Simulation summary

the S$_{3}$SnSr$_{2}$ (001) surface (space group C2/c) (7.9 Å thick) was studied in HSEsol, where its IP equals 4.05 eV.